Calculated properties

formula	case	theory	remark	Ga 1s binding energy shift in the initial-state approximation, relative to the Ga mean in the pristine film [eV]	defect-induced initial-state shift in the Ga 1s binding energy of the same atom [eV]
InGaZnO$_4$ (amorphous)	Ga atom (neighbours O at 1.88, 1.90, 1.95 and 2.01 Å; H at 1.67 Å; nearest metal In at 2.95 Å; 1.67 Å from the defect) at an O vacancy holding two H (charge 0; as two H on metals; the missing O was bonded to 2 In, 1 Ga and 1 Zn; nearest metals Ga at 2.1 Å, In at 2.2 Å, Zn at 2.3 Å, In at 2.5 Å and Zn at 3.2 Å)	r²SCAN	not checked against measurements; a learned potential made the glass; with the core hole its sign may differ	0.30	0.28